Computed values

An O atom (bonded to 2 In and 2 Zn; 3.22 Å from the defect) at an O vacancy holding two H (charge 0; as two H on metals; the missing O was bonded to 2 In, 1 Ga and 1 Zn; nearest metals Zn at 2.0 Å, Ga at 2.4 Å, In at 2.5 Å, In at 2.5 Å and Ga at 3.3 Å) in amorphous InGaZnO4 of low density (4.75 g/cm³) was studied in LAK on r²SCAN geometries (remark: such values missed their lab check; a learned potential made the glass), where its NQCC C_Q for ¹⁷O equals 2.28 MHz.